First-principles data

PBEsol+D3(BJ) run on Au8SF6 (R-3, No. 148) finished: calculated Eg = 0.00 eV
r²SCAN run on CuCs4Br3 (Cmmm, No. 65) finished: highest phonon frequency at q = 0 for the cell used in the calculation = 79.44 1/cm